compound  system  functional  remark  result
HfO2 on Si(001)  O atom (bonded to 3 Hf at 2.04 to 2.07 Å; 2.6 Å from the defect's centre; 3.6 Å into the amorphous HfO2 from the interface) at an O vacancy (charge 0; 5.3 Å into the amorphous HfO2 from the interface) in a stack  r²SCAN ΔSCF on HSE06 geometries  atoms' shifts narrowly missed their lab check; one small model of the interface  O 1s XPS peak shift toward higher binding energy from the average position inside the amorphous HfO₂ before the defect is introduced -0.29 eV
amorphous Ga-Zn mixed oxide with a molar Ga-to-Zn ratio of 1:2  O atom (neighbours Ga at 1.84 Å (which has 4 O), Zn at 1.89 Å (4 O), Zn at 1.94 Å (4 O)), undefected host, quenched structure no. 5  r²SCAN ΔSCF  not checked against measurements; a learned potential made the glass  O 1s core-level binding energy shift relative to the O average in the defect-free film 0.03 eV
NH₂/H-terminated AlN(101̄0) (one NH₂ on each top-layer Al, one H on each top-layer N)  O atom (in C2H3O2, which has no bond to the surface; bonded to C; accepting 3 H bonds from N; one of 2 alike) of reacted acetic acid (split into C2H3O2 (with no bond to the surface) and H (on N)), θ = 1.08 nm⁻²  PBEsol ΔSCF on r²SCAN+rVV10 geometries  not checked against measurements; other products may be lower  O 1s binding energy shift relative to O bonded to C in gas-phase AcOH -3.28 eV
amorphous Si₃N₄ (F: 4.3 nm⁻², NH: 4.3 nm⁻²)  O atom (in O2; bonded to O, and to Si of the surface) of reacted O3 (split into O (on N) and O2 (on Si)), θ = 0.86 nm⁻²  HSE06 ΔSCF on r²SCAN+rVV10 geometries  not checked against measurements; one small patch, and a learned potential made the glass; the surface is metastable, as it has a lower form; other products may be lower  ΔBE(O 1s) vs. O bonded to O in O₃(g) -3.88 eV